Calculated properties

## Co(Me-AMD)2/Si₂H₆ thermal ALD process for CoSi₂ on Si-terminated CoSi₂(111), doses: 10 Pa for 2 s then 100 Pa for 10 s, with 5 s purges, Me-amd: N,N'-dimethylacetamidinate
a mean-field microkinetic model on RPBE//rev-vdW-DF2 (worse than guessing on published processes) results
remark: this model missed its lab check; growth from the precursor alone may be false; the precursor already loosens a ligand as it lands; the model has no sink for the precursor's carbon, so any that stays limits growth; self-limited growth, with solid C favoured
net Co growth per cycle (300 °C): 14 atoms/nm²
net Si growth per cycle (300 °C): 27 atoms/nm²

## thermal ALD, film: CoSi, starting surface: CoSi(100), mixed Co/Si termination, pulse sequence: Co(CH₂CHCH₂)(CO)₃, SiH₄, H₂, doses: 10 Pa for 2 s then 100 Pa for 10 s then 100 Pa for 10 s, with 5 s purges
a mean-field microkinetic model on rev-vdW-DF2 (worse than guessing on published processes) results
remark: this model missed its lab check; growth from the precursor alone may be false; the model has no sink for the precursor's carbon, so any that stays limits growth; self-limited growth, off the film's composition, with solid SiO2 favoured
net Co growth per cycle (100 °C): 0.19 atoms/nm²
net Si growth per cycle (100 °C): 0.39 atoms/nm²